{"formula": "hexagonal AlSrGe", "sg": "P-6m2, #187", "case": "(11-20)-oriented surface, 8.6 Å thick film", "xc": "DFT-r2SCAN", "workfunction [eV]": 3.76}
{"formula": "trigonal Si₂GeSn", "sg": "P3m1, #156", "case": "(11-20)-oriented surface, 4.1 Å slab, dangling bonds saturated with H", "xc": "DFT (LDA)", "valence band maximum below the vacuum level [eV]": 5.56}
{"formula": "orthorhombic W₃GeSi₅", "sg": "Imm2, #44", "case": "(010)-oriented surface, 9.8 Å thick film", "xc": "DFT-PBE", "surface energy per unit area [J/m^2]": 2.71}
{"formula": "rhombohedral HgMgSeTe", "sg": "R3m, #160", "case": "(11-20)-oriented surface, 11.1 Å thick film", "xc": "DFT-HSE06", "calculated energy band gap [eV]": 1.72}